{"compound": "wurtzite ZnO", "space_group": "P63mc", "system": "Ag on Zn's site next to Sn on Zn's site, charge +2, spin 1/2, about C1 symmetry, nucleus: Zn with 4 O at 1.96 to 1.98 Å, 3.47 Å from the atom with the most spin", "method": "PBEsol on HSE06 geometries", "remark": "the isotropic part lacks core polarization", "isotropic hyperfine coupling constant of ⁶⁷Zn [MHz]": -4.43, "axial component (A∥ − A_iso)/2 of the ⁶⁷Zn hyperfine tensor [MHz]": -1.38}
{"compound": "AlN (aluminum nitride)", "system": "Zn–Zr complex (Zn_{Al}–Zr_{Al}), charge +1, spin 1/2, about Cs symmetry, nucleus: Zn with 4 N at 1.96 to 2.18 Å, part of the defect, 2.18 Å from the atom with the most spin", "method": "r2SCAN on HSE06 geometries", "remark": "the isotropic part lacks core polarization", "isotropic hyperfine coupling constant of ⁶⁷Zn [MHz]": -47.7, "axial component (A∥ − A_iso)/2 of the ⁶⁷Zn hyperfine tensor [MHz]": 9.44}